{"compound": "Pt2GeSi", "space_group": "P21", "method": "PET-OMat-S (machine-learned potential)", "min. optical phonon freq. at Γ (imag. as negative) [cm-1]": 59.68}
{"compound": "Ti5SiN8", "space_group": "F-43m, no. 216", "system": "ε_biax = +1% in the (001) plane", "method": "r2SCAN meta-GGA", "electron band mass [m_0]": 0.32}
{"compound": "ordered Zr0.5Ti0.5N", "space_group": "R-3m, no. 166", "method": "rSCAN", "remark": "doubtful: it includes the strain energy of another functional's geometry", "energy difference ΔE with respect to the P2/m phase [meV/atom]": -6.28}
{"compound": "AlBAs2", "system": "sheet, on the lattice of AlBP2", "method": "DFT (PBEsol)", "IP [eV]": 4.88}